Calculated properties

formula & space group & system & measured & functional & remark & result \\
\hline
MnBi2O6 & P-31m & - & - & DFT-HSE06 & not the ground state & magnetization M 0.56 μ_B/atom \\
TiMo3C2N2 & P-3m1 & - & - & DFT-PBEsol & - & lowest zone-centre optic mode frequency (negative when imaginary) 143.3 cm^-1 \\
C40 tantalum digermanide & - & - & - & DFT-HSE06 & - & density of states within about 0.2 eV of the Fermi energy 0.305 states/eV per atom \\
ScPtRhIn & F-43m & - & - & DFT-HSE06 & doubtful: the cell is unstable against strain in DFT & elastic constant C11 71.97 GPa; elastic constant C12 204.7 GPa; elastic constant C44 82.13 GPa \\
CdSiAsP & I212121 & on the lattice of ZnSiAsP & - & SOGGA & - & computed electronic band gap 1.13 eV \\
GeSbS3 & R-3 & in the unit cell of GeSbSe3 & - & r2SCAN+D3(BJ) & - & lowest zone-centre optic mode frequency (negative when imaginary) 48.02 cm^-1 \\
GeSi7C2 & R3m & - & - & DFT-PBEsol & - & elastic constant C33 271.9 GPa; elastic constant C44 53.67 GPa; Poisson's ratio νH in the Hill approximation 0.270; Vickers hardness HV from an empirical formula 8.670 GPa; speed of sound (longitudinal, polycrystalline) 7.783 km s⁻¹; aggregate shear-wave velocity VS 4.370 km s⁻¹ \\
Co2NiCdN & P4/mmm & - & - & SCAN & doubtful: it includes the strain energy of another functional's geometry & ΔEf -0.03 eV per atom \\
SrThBr6 & R-3 & +1% biaxial strain in the (0001) plane & - & DFT-r2SCAN & without LO-TO splitting & maximum zone-center phonon frequency (no LO-TO splitting) 186 cm^-1 \\
Sn2NiF6 & P-3 & - & - & LDA+U & - & maximum local spin moment 1.798 μ_B \\
BaCu & Cmcm & in the unit cell of BaZn & - & N12 & - & density of states within about 0.2 eV of the Fermi energy 0.875 states/eV per atom; average vF 3.675 10⁵ m/s \\
MgPtGa3 & I4mm & - & - & PET-OMAD-S (machine-learned potential) & - & shear modulus (VRH average) 27.00 GPa; Hill Young's modulus EH 72.95 GPa; elastic constant C11 94.33 GPa; elastic constant C12 80.20 GPa; elastic constant C13 50.01 GPa; elastic constant C33 200.8 GPa \\
AgMgSbO4 & I-4 & - & - & DFT-PBEsol & - & average volume per atom 16.8 A^3/atom \\
zinc sulphide (ZnS) & R3m & in the unit cell of ZnSe & unstrained ZnS (zinc blende, F-43m): band gap 3.7 eV & DFT-r2SCAN & - & computed lowest direct band-gap energy E_dir 2.075 eV \\
InGa2N3 & P3m1 & - & - & DFT-r2SCAN & - & a 3.299 Å; c-axis length 8.150 Å; mass density 6.407 g/cc; average nearest-neighbor distance 1.972 Å; shortest center-to-vertex distance in the Ga coordination polyhedron 1.921 Å; largest Ga–ligand distance in the first coordination shell 2.003 Å \\
strontium thioaluminate (SrAl2S4) & Cccm & in the unit cell of SrAl2Se4 & - & DFT-r2SCAN & - & average nearest-neighbor distance 2.440 Å; mean distance between the sulfur site and the 2 closest atoms 2.299 Å \\
K2GeCl6 & I4/m & - & - & r2SCAN+D3(BJ)-ATM & - & average volume per atom 25.3 A^3/atom \\
MnPtS4 & P-1 & - & - & rVV10 & - & compression modulus 44 GPa \\
Tl2CdPbBr6 & R3 & - & - & DFT-HSE06 & - & computed lowest direct band-gap energy E_dir 3.487 eV \\
fluorite cerium dioxide & - & biaxial ε∥ = +0.5%, (111) plane & unstrained CeO2 (Fm-3m): band gap 3.2 eV (bulk) & DD-r2SCANH & - & computed electronic band gap 3.27 eV \\
Cs2RuBrCl5 & I4mm & - & - & DFT-PBEsol & - & mixing energy relative to Cs2RuBr6 and Cs2RuCl6 in the Fm-3m structure 2.317 meV per atom; Poisson's ratio νH in the Hill approximation 0.277; speed of sound (longitudinal, polycrystalline) 2.265 km s⁻¹; aggregate shear-wave velocity VS 1.258 km s⁻¹; Debye temperature (elastic) 134.9 K \\
W2Mo2Al3Pt & Cmm2 & - & - & DFT-PBEsol & - & mass density 11.52 g/cc; average nearest-neighbor distance 2.631 Å; a 5.379 Å; unit cell dimension b 9.063 Å; c-axis length 4.940 Å; mean distance between the aluminum site and the 12 closest atoms 2.774 Å \\
full-Heusler LiRhGa2 & - & - & - & DFT-PBEsol & - & electron mean free path (EMFP) at room temperature 5.138 nm \\
GaAlB2As3P & Pm & - & - & DFT-r2SCAN & doubtful & effective mass of electrons 0.34 m₀ \\
ZrTa3Al2 & Fmm2 & - & - & DFT-r2SCAN & - & ΔEf -0.23 eV per atom \\
Mn2Hg2SeTe3 & P3m1 & - & - & DFT-PBEsol & not the ground state & density of states within about 0.2 eV of the Fermi energy 0.206 states/eV per atom; spin polarization near the Fermi level -53.86 %; shear modulus (VRH average) 11.31 GPa; Hill Young's modulus EH 31.21 GPa; elastic constant C11 59.03 GPa; elastic constant C12 37.48 GPa \\
kesterite Cu2CdGeS4 & I-4 & - & - & MS0 & - & effective mass of electrons 0.14 m₀ \\
SbB3P2As2 & P3m1 & in the unit cell of AlB3P2As2 & - & GFN1-xTB (tight binding) & - & density of states within about 0.2 eV of the Fermi energy 0.310 states/eV per atom \\
V3Al & P4/mmm & -0.8% biaxial strain in the (100) plane & - & LAK & - & density of states within about 0.2 eV of the Fermi energy 0.685 states/eV per atom; average vF 2.996 10⁵ m/s \\
ZrTiC2 & P4/mmm & - & - & DFT-r2SCAN & - & average volume per atom 11.7 A^3/atom \\
CaPd2Sb & R-3m & - & - & BEEF-vdW & - & average volume per atom 22.1 A^3/atom \\
HfGeS4 & I41/a & - & - & DFT-PBEsol & without LO-TO splitting & maximum zone-center phonon frequency (no LO-TO splitting) 397 cm^-1 \\